{"formula": "In-Ga-Zn oxide (amorphous, 3:1:2 metal atomic ratio)", "case": "Zn atom (bonded to 4 O; 3.64 Å from the defect) at an O vacancy (charge +2; the missing O was bonded to 1 In, 1 Ga and 2 Zn; nearest metals Zn at 2.0 Å, Zn at 2.3 Å, In at 2.6 Å, Ga at 2.6 Å and In at 3.3 Å)", "xc": "HSE06 on r2SCAN geometries", "remark": "such values missed their lab check; a learned potential made the glass", "C_Q (e²qQ/h) of ⁶⁷Zn [MHz]": -6.3}
{"formula": "In-Zn-O in the amorphous phase (In:Zn at. ratio 1:3)", "case": "Zn atom (bonded to 4 O; 3.50 Å from the defect) at an O vacancy holding one H (charge -1; as H on metal; the missing O was bonded to 1 In and 3 Zn; nearest metals Zn at 1.5 Å, Zn at 2.0 Å, Zn at 2.1 Å, In at 2.1 Å and In at 3.5 Å)", "xc": "r²SCAN", "remark": "such values missed their lab check; a learned potential made the glass; it may ionize in a larger cell; metals trap two of the electrons, and in HSE06 such forms are almost never as stable as charge +1", "C_Q (e²qQ/h) of ⁶⁷Zn [MHz]": 27.6, "η (EFG)": 0.55}
{"formula": "amorphous InGaZnO4", "case": "Zn atom (bonded to 4 O; to 5 O without the defect; 3.06 Å from the defect) at an O vacancy (charge +2; the missing O was bonded to 2 In and 1 Ga; nearest metals Ga at 2.4 Å, In at 2.5 Å, In at 2.5 Å, Ga at 3.0 Å and Zn at 3.1 Å)", "xc": "HSE06 on r2SCAN geometries", "remark": "such values missed their lab check; a learned potential made the glass", "C_Q (e²qQ/h) of ⁶⁷Zn [MHz]": 31.4}
{"formula": "In-Ga-Zn oxide (amorphous, 1:3:6 metal atomic ratio)", "case": "Zn atom (bonded to 4 O and 1 H; to 4 O without the defect; 2.08 Å from the defect) at interstitial H (charge -1; as H on metal; nearest metals Ga at 1.6 Å, Zn at 2.1 Å, In at 2.7 Å, Zn at 3.2 Å and Ga at 3.3 Å)", "xc": "HSE06 on r2SCAN geometries", "remark": "such values missed their lab check; a learned potential made the glass; usually not the lowest form at this charge; includes a lasting rearrangement of the glass", "C_Q (e²qQ/h) of ⁶⁷Zn [MHz]": -24.0}
{"formula": "In-Ga-Zn oxide (amorphous, 4:2:3 metal atomic ratio)", "case": "Zn atom (neighbours O at 1.92, 1.94 and 1.96 Å; H at 1.70 Å; nearest metal Ga at 2.95 Å; 1.7 Å from the defect) at an O vacancy holding one H (charge -1; as H on metal; the missing O was bonded to 2 In and 1 Zn; nearest metals In at 1.7 Å, In at 2.1 Å, Zn at 2.1 Å, In at 3.4 Å and In at 3.5 Å)", "xc": "LAK on r2SCAN geometries", "remark": "such values missed their lab check; a learned potential made the glass; metals trap two of the electrons, and in HSE06 such forms are almost never as stable as charge +1", "C_Q (e²qQ/h) of ⁶⁷Zn [MHz]": 24.8, "η (EFG)": 0.67}
{"formula": "Ga-Zn-O in the amorphous phase (Ga:Zn at. ratio 1:1)", "case": "Zn atom (bonded to 4 O; to 5 O without the defect; 2.17 Å from the defect) at an O vacancy (charge +2; the missing O was bonded to 2 Ga and 1 Zn; nearest metals Ga at 1.9 Å, Ga at 2.0 Å, Zn at 2.2 Å, Zn at 3.1 Å and Ga at 3.2 Å)", "xc": "r²SCAN", "remark": "such values missed their lab check; a learned potential made the glass", "C_Q (e²qQ/h) of ⁶⁷Zn [MHz]": 24.5, "η (EFG)": 0.62}
{"formula": "In-Zn-O in the amorphous phase (In:Zn at. ratio 1:1)", "case": "Zn atom (bonded to 4 O; 3.50 Å from the defect) at an O vacancy holding two H (charge 0; as two H on metals; the missing O was bonded to 2 In and 1 Zn; nearest metals Zn at 1.9 Å, In at 2.0 Å, In at 2.1 Å, In at 3.1 Å and In at 3.4 Å)", "xc": "HSE06 on r2SCAN geometries", "remark": "such values missed their lab check; a learned potential made the glass; includes a lasting rearrangement of the glass", "C_Q (e²qQ/h) of ⁶⁷Zn [MHz]": -27.8}
{"formula": "In-Ga-Zn oxide (amorphous, 5:1:3 metal atomic ratio)", "case": "Zn atom (bonded to 4 O; 3.92 Å from the defect) at an O vacancy (charge 0; the missing O was bonded to 3 In and 1 Zn; nearest metals Zn at 1.6 Å, In at 2.0 Å, In at 2.2 Å, In at 2.4 Å and In at 3.6 Å)", "xc": "r²SCAN", "remark": "such values missed their lab check; a learned potential made the glass; it may ionize in a larger cell", "C_Q (e²qQ/h) of ⁶⁷Zn [MHz]": 16.7, "η (EFG)": 0.41}
{"formula": "In-Ga-Zn oxide (amorphous, 1:1:4 metal atomic ratio)", "case": "Zn atom (bonded to 4 O; 3.87 Å from the defect) at an O vacancy holding two H (charge 0; as two H on metals; the missing O was bonded to 4 Zn; nearest metals Zn at 1.9 Å, Zn at 2.0 Å, Zn at 2.1 Å, Zn at 2.1 Å and Zn at 3.7 Å)", "xc": "LAK on r2SCAN geometries", "remark": "such values missed their lab check; a learned potential made the glass; includes a lasting rearrangement of the glass", "C_Q (e²qQ/h) of ⁶⁷Zn [MHz]": 34.6}
{"formula": "In-Ga-Zn oxide (amorphous, 2:1:1 metal atomic ratio)", "case": "Zn atom (bonded to 5 O; 2.74 Å from the defect) at an O vacancy (charge 0; the missing O was bonded to 2 In and 1 Ga; nearest metals Ga at 1.6 Å, In at 1.9 Å, In at 2.6 Å, Zn at 2.7 Å and Zn at 2.9 Å)", "xc": "HSE06 on r2SCAN geometries", "remark": "such values missed their lab check; a learned potential made the glass", "C_Q (e²qQ/h) of ⁶⁷Zn [MHz]": 9.1}
{"formula": "In-Zn-O in the amorphous phase (In:Zn at. ratio 1:5)", "case": "Zn atom (bonded to 4 O at 1.90 to 2.00 Å), defect-free quenched configuration #1", "xc": "LAK on r2SCAN geometries", "remark": "such values missed their lab check; a learned potential made the glass", "C_Q (e²qQ/h) of ⁶⁷Zn [MHz]": -15.9}
{"formula": "In-Ga-Zn oxide (amorphous, 2:1:3 metal atomic ratio)", "case": "Zn atom (bonded to 4 O; 2.53 Å from the defect) at interstitial H (charge -1; as a hydroxyl; nearest metals Ga at 2.4 Å, Zn at 2.5 Å, Zn at 2.5 Å, In at 2.5 Å and Zn at 2.6 Å)", "xc": "HSE06 on r2SCAN geometries", "remark": "such values missed their lab check; a learned potential made the glass; it may ionize in a larger cell; metals trap two of the electrons, and in HSE06 such forms are almost never as stable as charge +1; includes a lasting rearrangement of the glass", "C_Q (e²qQ/h) of ⁶⁷Zn [MHz]": 28.5}
{"formula": "In-Ga-Zn oxide (amorphous, 5:1:6 metal atomic ratio)", "case": "Zn atom (bonded to 4 O; 2.53 Å from the defect) at interstitial H (charge -1; as a hydroxyl; nearest metals Zn at 2.4 Å, Zn at 2.5 Å, In at 2.7 Å, Zn at 2.9 Å and Zn at 3.3 Å)", "xc": "HSE06 on r2SCAN geometries", "remark": "such values missed their lab check; a learned potential made the glass; it may ionize in a larger cell; metals trap two of the electrons, and in HSE06 such forms are almost never as stable as charge +1", "C_Q (e²qQ/h) of ⁶⁷Zn [MHz]": -22.5}
{"formula": "In-Ga-Zn oxide (amorphous, 1:2:1 metal atomic ratio)", "case": "Zn atom (bonded to 5 O at 1.92 to 2.37 Å), defect-free quenched configuration #3", "xc": "r²SCAN", "remark": "such values missed their lab check; a learned potential made the glass", "C_Q (e²qQ/h) of ⁶⁷Zn [MHz]": -18.4, "η (EFG)": 0.76}
{"formula": "In-Ga-Zn oxide (amorphous, 1:1:2 metal atomic ratio)", "case": "Zn atom (bonded to 4 O; 3.98 Å from the defect) at an O vacancy holding one H (charge +1; as H on metal; the missing O was bonded to 1 In, 1 Ga and 2 Zn; nearest metals Zn at 2.0 Å, Zn at 2.0 Å, In at 2.2 Å, Ga at 2.5 Å and Zn at 3.4 Å)", "xc": "HSE06 on r2SCAN geometries", "remark": "such values missed their lab check; a learned potential made the glass", "C_Q (e²qQ/h) of ⁶⁷Zn [MHz]": 24.7}
{"formula": "In-Ga-Zn oxide (amorphous, 2:1:2 metal atomic ratio)", "case": "Zn atom (bonded to 4 O; 3.98 Å from the defect) at an O vacancy holding one H (charge +1; as H on metal; the missing O was bonded to 1 In, 1 Ga and 2 Zn; nearest metals Zn at 2.0 Å, Zn at 2.0 Å, Ga at 2.2 Å, In at 2.9 Å and Zn at 3.1 Å)", "xc": "LAK on r2SCAN geometries", "remark": "such values missed their lab check; a learned potential made the glass; includes a lasting rearrangement of the glass", "C_Q (e²qQ/h) of ⁶⁷Zn [MHz]": -16.9}
{"formula": "Ga-Zn-O in the amorphous phase (Ga:Zn at. ratio 1:5)", "case": "Zn atom (neighbours O at 1.97, 2.03 and 2.30 Å; H at 1.56 Å; nearest metal Zn at 2.70 Å; 1.56 Å from the defect) at interstitial H (charge -1; as H on metal; nearest metals Zn at 1.6 Å, Zn at 2.7 Å, Zn at 2.8 Å, Zn at 3.0 Å and Zn at 3.2 Å)", "xc": "LAK on r2SCAN geometries", "remark": "such values missed their lab check; a learned potential made the glass; usually not the lowest form at this charge; includes a lasting rearrangement of the glass", "C_Q (e²qQ/h) of ⁶⁷Zn [MHz]": -34.2, "η (EFG)": 0.80}
{"formula": "In-Ga-Zn oxide (amorphous, 1:3:2 metal atomic ratio)", "case": "Zn atom (bonded to 4 O; 3.40 Å from the defect) at an O vacancy (charge +2; the missing O was bonded to 3 Ga; nearest metals Ga at 1.9 Å, Ga at 1.9 Å, Ga at 2.4 Å, Zn at 2.7 Å and Zn at 3.1 Å)", "xc": "HSE06 on r2SCAN geometries", "remark": "such values missed their lab check; a learned potential made the glass", "C_Q (e²qQ/h) of ⁶⁷Zn [MHz]": -16.5}
{"formula": "Ga-Zn-O in the amorphous phase (Ga:Zn at. ratio 5:1)", "case": "Zn atom (bonded to 5 O at 1.90 to 2.29 Å), defect-free quenched configuration #2", "xc": "r2SCAN with semicore states", "remark": "such values missed their lab check; a learned potential made the glass", "C_Q (e²qQ/h) of ⁶⁷Zn [MHz]": -25.2}
{"formula": "In-Ga-Zn oxide (amorphous, 4:1:1 metal atomic ratio)", "case": "Zn atom (bonded to 4 O at 1.91 to 2.15 Å), defect-free quenched configuration #2", "xc": "HSE06 on r2SCAN geometries", "remark": "such values missed their lab check; a learned potential made the glass", "C_Q (e²qQ/h) of ⁶⁷Zn [MHz]": 35.0}
{"formula": "Ga-Zn-O in the amorphous phase (Ga:Zn at. ratio 1:2)", "case": "Zn atom (bonded to 5 O at 1.88 to 2.42 Å), defect-free quenched configuration #1", "xc": "LAK on r2SCAN geometries", "remark": "such values missed their lab check; a learned potential made the glass", "C_Q (e²qQ/h) of ⁶⁷Zn [MHz]": -32.7}